Computed values

DFT (r2SCAN) predicts that an O atom (bonded to 2 In, 1 Ga and 1 Zn; 3.41 Å from the defect) at two interstitial H from a split H2 (charge 0; as one H on metal and a hydroxyl; the metals nearest to either H are Zn at 1.9 Å, In at 1.9 Å, Ga at 2.4 Å, In at 2.5 Å and Zn at 3.2 Å) in amorphous InGaZnO4 of low density (4.75 g/cm³) (remark: not checked against measurements; a learned potential made the glass; with the core hole its sign may differ) has an O 1s binding energy shift in the initial-state approximation, relative to the O mean in the pristine film of 0.16 eV and an O 1s binding energy shift in the initial-state approximation, relative to the same atom without the defect of -0.01 eV.